Computed values

Calculations on Ba2CuO2I (No. 11) with r²SCAN yield a density of 4.82 g/cm³, an energy above competing phases of -21 meV/atom and a cohesive energy of 4.62 eV/atom. With r²SCAN, we obtain for pyrochlore Sc2Si2O7 (Fd-3m) a density of 4.28 g/cm³, an energy above competing phases of 68 meV/atom and a cohesive energy of 6.76 eV/atom. Measurements on it find a density of 4.28 g/cm³ (pyrochlore). Calculations on SnSi2As3 (C2/m) with optB86b-vdW yield a density of 4.50 g/cm³ and an energy above competing phases of 63 meV/atom. Calculations on CaZrN2 (No. 166) with r²SCAN yield a density of 4.98 g/cm³, an energy above competing phases of -159 meV/atom and a cohesive energy of 6.10 eV/atom. Calculations on La8Cu7AsO24 (No. 221) with r²SCAN+U yield a density of 7.28 g/cm³ and a states at Fermi level of 0.102 per eV per atom. Calculations on Sc5Si6 (No. 65) with r²SCAN+rVV10 yield a density of 3.36 g/cm³, an energy above competing phases of 27 meV/atom, a cohesive energy of 5.33 eV/atom and a states at Fermi level of 0.37 per eV per atom. With r²SCAN+rVV10, we obtain for NaPrSe2 (No. 166) a density of 4.89 g/cm³ and an energy above competing phases of -64 meV/atom. With r²SCAN+rVV10, we obtain for Pd3AuBi6Sb2 (No. 148) a density of 10.99 g/cm³, an energy above competing phases of 26 meV/atom, a cohesive energy of 3.35 eV/atom and a states at Fermi level of 0.39 per eV per atom. Calculations on cubic niobium nitride with r²SCAN yield a density of 8.27 g/cm³, a cohesive energy of 6.72 eV/atom and a states at Fermi level of 0.427 per eV per atom. When it is measured, the density is 8.47 g/cm³ (cubic, 298 K) and the cohesive energy is 7.49 eV per atom (NaCl type). With HSEsol, we obtain for Pb7ZnSn24Te32 (No. 160) a density of 6.92 g/cm³ and an energy above competing phases of 14 meV/atom. Calculations on CaSnTeO6 (No. 149) with r²SCAN yield a density of 5.25 g/cm³, an energy above competing phases of -16 meV/atom and a cohesive energy of 4.69 eV/atom. With r²SCAN, we obtain for La2Cu(SeO3)4 (No. 14) a density of 4.71 g/cm³, an energy above competing phases of -21 meV/atom and a cohesive energy of 4.68 eV/atom. Calculations on FeBe3Cd4Sn8P16 (No. 82) with r²SCAN yield a density of 4.49 g/cm³, an energy above competing phases of 62 meV/atom and a cohesive energy of 3.32 eV/atom. With r²SCAN+rVV10, we obtain for Ga4AsP3 (No. 38) a density of 4.49 g/cm³, an energy above competing phases of 7 meV/atom and a cohesive energy of 3.72 eV/atom. Calculations on YNi4P2 (P42/mnm) with r²SCAN yield a density of 7.19 g/cm³, an energy above competing phases of 9 meV/atom, a cohesive energy of 5.07 eV/atom and a states at Fermi level of 0.72 per eV per atom. Calculations on NpTi2O6 (C2/m) with r²SCAN yield a density of 6.39 g/cm³, an energy above competing phases of -14 meV/atom and a cohesive energy of 6.88 eV/atom. Calculations on CuIn3Sb2Te2 (No. 115) with r²SCAN+rVV10 yield a density of 5.82 g/cm³, an energy above competing phases of 13 meV/atom and a cohesive energy of 3.07 eV/atom. Calculations on Sn3S (No. 25) with r²SCAN+rVV10 yield a density of 6.07 g/cm³, an energy above competing phases of 106 meV/atom, a cohesive energy of 3.49 eV/atom and a states at Fermi level of 0.34 per eV per atom. Calculations on Y6Co2In (No. 71) with r²SCAN yield a density of 5.47 g/cm³, an energy above competing phases of 13 meV/atom, a cohesive energy of 4.29 eV/atom and a states at Fermi level of 0.67 per eV per atom. Calculations on KC4O3N2H4I (P21/c) with r²SCAN yield a density of 2.24 g/cm³, an energy above competing phases of 87 meV/atom and a cohesive energy of 4.73 eV/atom. With r²SCAN, we obtain for LaNiBiO (P4/nmm) a density of 8.69 g/cm³, an energy above competing phases of 108 meV/atom, a cohesive energy of 5.15 eV/atom and a states at Fermi level of 0.51 per eV per atom. With r²SCAN, we obtain for ScPd15Cu4 (No. 123) a density of 10.89 g/cm³, an energy above competing phases of 18 meV/atom, a cohesive energy of 4.28 eV/atom and a states at Fermi level of 0.95 per eV per atom. Calculations on La3InO6 (No. 148) with r²SCAN yield a density of 6.17 g/cm³, an energy above competing phases of 31 meV/atom and a cohesive energy of 6.32 eV/atom. Calculations on PdZn3 (No. 221) with r²SCAN yield a density of 9.06 g/cm³, an energy above competing phases of 22 meV/atom, a cohesive energy of 2.48 eV/atom and a states at Fermi level of 0.27 per eV per atom.